Computed values

At the HSEsol level, SnBe$_{7}$Cu$_{16}$GeSi$_{7}$Te$_{32}$ [P$\bar{4}$2m, #111] shows a volume per atom of 25.3 Å3/atom.
According to r2SCAN+D4, La$_{5}$Ge$_{2}$As$_{2}$ [P$\bar{3}$m1, #164] has a volume per atom of 33.2 Å3/atom.
According to DFT-r2SCAN, Pt$_{2}$PdCo [P4/mmm, #123] has a volume per atom of 14.2 Å3/atom.
At the DFT-r2SCAN level, Sn$_{3}$Mg$_{7}$BiLiO$_{16}$ [P1, #1] shows a volume per atom of 11.7 Å3/atom.
At the DFT-r2SCAN level, HgAg$_{2}$GeSe$_{2}$S$_{2}$ [P1, #1] (spin polarisation off) shows a volume per atom of 24.6 Å3/atom.
According to DFT-r2SCAN, AgRhZrSc [P4/nmm, #129] has a volume per atom of 18.7 Å3/atom.
At the DFT-r2SCAN level, Zr$_{25}$Te$_{48}$ [P$\bar{3}$1m, #162] shows a volume per atom of 31.9 Å3/atom.
According to DFT-r2SCAN, Ga$_{16}$Y$_{7}$Sb [Amm2, #38] has a volume per atom of 21.1 Å3/atom.
According to r2SCAN+rVV10, Ni12Au2HgSn5 [Fmm2] has a volume per atom of 14.2 Å3/atom.
According to r2SCAN+rVV10, Zn2InSbN4 [Pmn21] has a volume per atom of 13.4 Å3/atom.
At the r2SCAN+rVV10 level, InMo$_{8}$Na [P4/nmm, #129] shows a volume per atom of 17.5 Å3/atom.
At the r2SCAN+rVV10 level, InNb$_{8}$Ta$_{8}$Se$_{7}$ [P4mm, #99] shows a volume per atom of 18.6 Å3/atom.